Calculated properties

formula, symmetry, functional, bulk modulus [GPa]
Ag2BiSbF8, No. 139, GGA-PBEsol, 82